Calculated properties

| Crystal | Functional | Remark | Theoretical E$_g$ including tail states [eV] |
|---|---|---|---|
| amorphous Si62Ta38 oxide | HSE06 | a learned potential made the glass | 5.158 |
| amorphous Si67Al33 oxynitride with 32% N | HSE06 | a learned potential made the glass | 4.705 |